{"compound": "a parallel bilayer of BN in Ab Bc stacking", "system": "under a vertical pressure of 2 GPa, sites lettered from the bottom, anions in capitals", "method": "rev-vdW-DF2 with spin-orbit coupling", "remark": "not checked against measurements", "valence band maximum relative to the vacuum above (at K) [eV]": -5.868, "share of the valence band maximum on layer 1 from the bottom [%]": 100, "share of the valence band maximum on layer 2 from the bottom [%]": 0.00, "conduction band minimum relative to the vacuum above (at M) [eV]": -1.472, "share of the conduction band minimum on layer 1 from the bottom [%]": 34, "share of the conduction band minimum on layer 2 from the bottom [%]": 66}